Calculated properties

With hybrid DFT (HSE06), we obtain for iridium incorporated on the gallium sublattice in zinc-blende gallium arsenide (net spin 0 μB at charge +2 and 1 μB at charge +1) a mass-weighted displacement ΔQ between the charge states (+2/+1) of 2.59 amu^½ Å and a largest displacement of an atom between the charge states (+2/+1) of 0.12 Å.
Calculations on Be on Ga's site next to Zn on Ga's site in wurtzite GaN [P63mc] (net spin 1 μB at charge +1 and 0 μB at charge 0) with DFT (r2SCAN) (remark: one charge is never the lowest (negative U)) yield a mass-weighted displacement ΔQ between the charge states (+1/0) of 1.98 amu^½ Å and a largest displacement of an atom between the charge states (+1/0) of 0.19 Å.
Calculations on a complex of tungsten incorporated on the indium sublattice and a gallium vacancy in monoclinic IGZO (InGaZnO4) [#10] (with its cations ordered, on the In site with 6 O neighbours at a mean 2.19 Å, net spin 1 μB at charge +1 and 0 μB at charge 0, in a metastable form at charge +1) with DFT (r2SCAN) (remark: the same atoms are lower as another defect) yield a mass-weighted displacement ΔQ between the charge states (+1/0) of 1.71 amu^½ Å and a largest displacement of an atom between the charge states (+1/0) of 0.15 Å.
Calculations on a complex of titanium incorporated on the silicon sublattice and a nitrogen vacancy in β-silicon nitride (on the N site with 3 Si neighbours at a mean 1.73 Å, net spin 1 μB at charge 0 and 0 μB at charge -1) with DFT (r2SCAN) yield a mass-weighted displacement ΔQ between the charge states (0/-1) of 1.47 amu^½ Å and a largest displacement of an atom between the charge states (0/-1) of 0.14 Å.
Calculations on interstitial H near the interface of amorphous La2O3 on amorphous HfO2 (0.1 Å into the amorphous La2O3 from interface 1, bonded to 1 O at charge +1, bonded to 1 Hf + 2 La at charge -1) with hybrid DFT (HSE06) (remark: one site in one model; this method missed its lab check; includes rebonding) yield a mass-weighted displacement ΔQ between the charge states (+1/-1) of 9.7 amu^½ Å.
Calculations on a substitutional indium dopant in cubic diamond (carbon) (net spin 1 μB at charge 0 and 0 μB at charge -1) with DFT (r2SCAN) yield a mass-weighted displacement ΔQ between the charge states (0/-1) of 0.48 amu^½ Å and a largest displacement of an atom between the charge states (0/-1) of 0.03 Å.
With HISS, we obtain for a complex of silicon on the carbon site and a carbon vacancy in 4H-silicon carbide [#186] (on the hexagonal site of C and the quasi-cubic site of C, net spin 0 μB at charge 0 and 1 μB at charge -1) a mass-weighted displacement ΔQ between the charge states (0/-1) of 1.63 amu^½ Å and a largest displacement of an atom between the charge states (0/-1) of 0.14 Å.
Calculations on interstitial O near the interface of amorphous Al2O3 on amorphous In3GaZn2O8 (2.7 Å into the amorphous In3GaZn2O8 from interface 1, bonded to 1 In + 1 O + 1 Zn at charge +1, bonded to 2 Ga + 1 In at charge -2) with hybrid DFT (HSE06) (remark: one site in one model; the glass itself may hold the carrier; the defect moves or rebonds away from this site; not converged with the cell's size; its depth differs with its charge; this method missed its lab check; includes rebonding) yield a mass-weighted displacement ΔQ between the charge states (+1/0) of 17.9 amu^½ Å.
With hybrid DFT (HSE06), we obtain for interstitial H near the interface of HfO2/SiO2 on Si(001) (model 2) (0.6 Å into the Si from interface 4, the lower (001) face of Si against SiO2, bonded to 1 O at charge +1, bonded to 1 Hf + 1 Si at charge -1) (remark: one site in one model; its depth differs with its charge; this method missed its lab check; includes rebonding) a mass-weighted displacement ΔQ between the charge states (+1/-1) of 18.5 amu^½ Å.
With DD-r2SCAN, we obtain for carbon incorporated on the oxygen sublattice in B4 zinc oxide (net spin 1 μB at charge +3 and 0 μB at charge +2, in a metastable form at charge +3) (remark: one charge is never the lowest (negative U)) a mass-weighted displacement ΔQ between the charge states (+3/+2) of 6.26 amu^½ Å and a largest displacement of an atom between the charge states (+3/+2) of 0.37 Å.
Calculations on an O vacancy near the interface of SiO2 on the polar faces of Al0.25Ga0.75N (1.4 Å into the amorphous SiO2 from interface 2, the N face, (000-1), of Al0.25Ga0.75N against SiO2, at a site bonded to 2 Si) with hybrid DFT (HSE06) (remark: one site in one model; not converged with the cell's size; this method missed its lab check; includes rebonding) yield a mass-weighted displacement ΔQ between the charge states (+2/0) of 9.0 amu^½ Å.
With HISS, we obtain for nitrogen incorporated on the oxygen sublattice in anatase (titanium dioxide) (net spin 2 μB at charge +3 and 1 μB at charge +2, in a metastable form at charge +2) (remark: one charge is never the lowest (negative U)) a mass-weighted displacement ΔQ between the charge states (+3/+2) of 2.67 amu^½ Å and a largest displacement of an atom between the charge states (+3/+2) of 0.34 Å.
With DD-r2SCAN, we obtain for a complex of carbon incorporated on the oxygen sublattice and an oxygen vacancy in monoclinic gallium oxide (on the O site with 4 Ga neighbours at a mean 2.01 Å and the O site with 3 Ga neighbours at a mean 1.87 Å, net spin 0 μB at charge +2 and 1 μB at charge +1, in a metastable form at charge +1) (remark: one charge is never the lowest (negative U)) a mass-weighted displacement ΔQ between the charge states (+2/+1) of 9.20 amu^½ Å and a largest displacement of an atom between the charge states (+2/+1) of 1.04 Å.
With DFT (r2SCAN), we obtain for germanium incorporated on the lanthanum sublattice in hexagonal lanthanum oxide (net spin 1 μB at charge 0 and 0 μB at charge -1, in a metastable form at charge -1) (remark: one charge is never the lowest (negative U)) a mass-weighted displacement ΔQ between the charge states (0/-1) of 4.50 amu^½ Å and a largest displacement of an atom between the charge states (0/-1) of 0.58 Å.
Calculations on interstitial oxygen near the interface of a HfO2/SiO2 stack on Si0.5Ge0.5(001) strained to the Si lattice (0.1 Å into the amorphous SiO2 from interface 1, the upper (001) face of Si0.5Ge0.5 against SiO2, bonded to 2 Si at charge 0, bonded to 2 Si at charge -2) with hybrid DFT (HSE06) (remark: one site in one model; one charge is only metastable; the defect moves or rebonds away from this site; not converged with the cell's size; this method missed its lab check; includes rebonding) yield a mass-weighted displacement ΔQ between the charge states (0/-2) of 20.0 amu^½ Å.
With DFT (r2SCAN), we obtain for Pb on Mg's site in MgO [Fm-3m] (net spin 1 μB at charge +1 and 0 μB at charge 0) a mass-weighted displacement ΔQ between the charge states (+1/0) of 1.00 amu^½ Å and a largest displacement of an atom between the charge states (+1/0) of 0.09 Å.
With HISS, we obtain for rhodium incorporated on the germanium sublattice in rutile germanium dioxide (net spin 2 μB at charge +1 and 1 μB at charge 0) a mass-weighted displacement ΔQ between the charge states (+1/0) of 0.90 amu^½ Å and a largest displacement of an atom between the charge states (+1/0) of 0.04 Å.
With HISS, we obtain for a complex of lanthanum incorporated on the aluminum sublattice and an oxygen vacancy in sapphire (alumina) (net spin 0 μB at charge +2 and 1 μB at charge +1, in a metastable form at charge +2) a mass-weighted displacement ΔQ between the charge states (+2/+1) of 2.29 amu^½ Å and a largest displacement of an atom between the charge states (+2/+1) of 0.19 Å.
With hybrid DFT (HSE06), we obtain for antimony incorporated on the nitrogen sublattice in wurtzite aluminum nitride (net spin 1 μB at charge +1 and 0 μB at charge 0) a mass-weighted displacement ΔQ between the charge states (+1/0) of 1.52 amu^½ Å and a largest displacement of an atom between the charge states (+1/0) of 0.19 Å.
Calculations on Ga on As's site near the interface of Al2O3 on cation-terminated In0.5Ga0.5As(001) (2.6 Å into the In0.5Ga0.5As from interface 1, the upper cation-terminated (001) face of In0.5Ga0.5As against Al2O3, at a site bonded to 2 Ga + 2 In) with hybrid DFT (HSE06) (remark: one site in one model; includes a wider rearrangement of the stack; not converged with the cell's size; its depth differs with its charge; this method missed its lab check; includes rebonding) yield a mass-weighted displacement ΔQ between the charge states (+2/0) of 30.7 amu^½ Å.
With hybrid DFT (HSE06), we obtain for fluorine incorporated on the oxygen sublattice in orthorhombic disilicon dinitride oxide (Si2N2O) [#36] (net spin 1 μB at charge 0 and 0 μB at charge -1, in a metastable form at charge -1) (remark: one charge is never the lowest (negative U)) a mass-weighted displacement ΔQ between the charge states (0/-1) of 2.59 amu^½ Å and a largest displacement of an atom between the charge states (0/-1) of 0.41 Å.
Calculations on strontium incorporated on the hafnium sublattice in o-hafnium oxide [#29] (net spin 2 μB at charge +2 and 1 μB at charge +1, in a metastable form at charge +1) with hybrid DFT (HSE06) (remark: the same atoms are lower as another defect) yield a mass-weighted displacement ΔQ between the charge states (+2/+1) of 3.22 amu^½ Å and a largest displacement of an atom between the charge states (+2/+1) of 0.24 Å.
Calculations on As on O's site in monoclinic ZrO2 [P21/c] (on the O site with 4 Zr neighbours at a mean 2.21 Å, net spin 0 μB at charge +3 and 1 μB at charge +2, in a metastable form at charge +2) with HISS (remark: it has rearranged away from the named sites; one charge is never the lowest (negative U)) yield a mass-weighted displacement ΔQ between the charge states (+3/+2) of 1.90 amu^½ Å and a largest displacement of an atom between the charge states (+3/+2) of 0.14 Å.
Calculations on oxygen vacancy near the interface of germanium (001) with SiO2 (2.8 Å into the amorphous SiO2 from interface 2, at a site bonded to 2 Si) with hybrid DFT (HSE06) (remark: one site in one model; one charge is only metastable; this method missed its lab check; includes rebonding) yield a mass-weighted displacement ΔQ between the charge states (+1/0) of 14.9 amu^½ Å.
Calculations on a complex of a substitutional indium dopant and interstitial oxygen in silicon-I (net spin 0 μB at charge +1 and 1 μB at charge 0) with HISS yield a mass-weighted displacement ΔQ between the charge states (+1/0) of 3.24 amu^½ Å and a largest displacement of an atom between the charge states (+1/0) of 0.27 Å.
Calculations on a single O vacancy near where HfO2 meets the Ga-terminated (001) face of GaAs (0.4 Å into the amorphous HfO2 from interface 2, the lower cation-terminated (001) face of GaAs against HfO2, at a site bonded to 2 Ga + 1 Hf) with hybrid DFT (HSE06) (remark: one site in one model; a lower structure may be missing; this method missed its lab check; includes rebonding) yield a mass-weighted displacement ΔQ between the charge states (+2/0) of 12.2 amu^½ Å.
Calculations on O interstitial near the amorphous SiO2/amorphous InGaZnO4 interface (4.7 Å into the amorphous InGaZnO4 from interface 1, bonded to 1 In + 1 O + 1 Zn at charge +2, bonded to 1 Ga + 1 In + 1 Zn at charge -2) with hybrid DFT (HSE06) (remark: one site in one model; a metastable level; the glass itself may hold the carrier; not converged with the cell's size; this method missed its lab check; includes rebonding) yield a mass-weighted displacement ΔQ between the charge states (0/-1) of 17.9 amu^½ Å.
Calculations on an O vacancy near the interface of amorphous SiO2 on single-layer MoS2 (4.0 Å into the amorphous SiO2 from interface 2, at a site bonded to 2 Si) with HSE06+D3(BJ) (remark: one site in one model; one charge is only metastable; this method missed its lab check; includes rebonding) yield a mass-weighted displacement ΔQ between the charge states (+2/+1) of 10.4 amu^½ Å.
With DFT (r2SCAN), we obtain for interstitial nitrogen in bixbyite indium oxide (net spin 2 μB at charge +1 and 1 μB at charge 0) a mass-weighted displacement ΔQ between the charge states (+1/0) of 2.42 amu^½ Å and a largest displacement of an atom between the charge states (+1/0) of 0.11 Å.
With hybrid DFT (HSE06), we obtain for a vacancy of O next to a vacancy of O in HfZrO4 [Pc] (on the O site with 2 Hf + 2 Zr neighbours at a mean 2.19 Å and the O site with 2 Hf + 2 Zr neighbours at a mean 2.19 Å, net spin 1 μB at charge -1 and 0 μB at charge -2, in a metastable form at charge -2) (remark: one charge is never the lowest (negative U)) a mass-weighted displacement ΔQ between the charge states (-1/-2) of 2.37 amu^½ Å and a largest displacement of an atom between the charge states (-1/-2) of 0.16 Å.
With hybrid DFT (HSE06), we obtain for O interstitial near the amorphous HfO2/amorphous Al2O3 interface (4.4 Å into the amorphous HfO2 from interface 2, bonded to 1 Hf + 2 O at charge +2, bonded to 3 Hf at charge -2) (remark: one site in one model; a metastable level; not converged with the cell's size; this method missed its lab check; includes rebonding) a mass-weighted displacement ΔQ between the charge states (0/-1) of 22.7 amu^½ Å.
With hybrid DFT (HSE06), we obtain for titanium incorporated on the zinc sublattice in zinc-blende ZnS [#216] (net spin 0 μB at charge +2 and 1 μB at charge +1) a mass-weighted displacement ΔQ between the charge states (+2/+1) of 1.95 amu^½ Å and a largest displacement of an atom between the charge states (+2/+1) of 0.09 Å.